- Ni$_{3}$PdAu$_{3}$In$_{2}$ in Cm, monoclinic: r²SCAN average distance from Pd to its 12 nearest neighbors 2.810 Å, average distance from Ni to its 12 nearest neighbors 2.789 Å